formula & system & functional & remark & ¹¹⁵In C_Q [MHz] \\
\hline
InGaZnO₄ in a low-density amorphous state at 5.53 g/cm³ & In atom (bonded to 6 O at 2.08 to 2.28 Å), pristine, quenched model 2 & HSE06 on r2SCAN geometries & such values missed their lab check, which had only other elements; a learned potential made the glass; the sign means little, as η is near 1 & -165 \\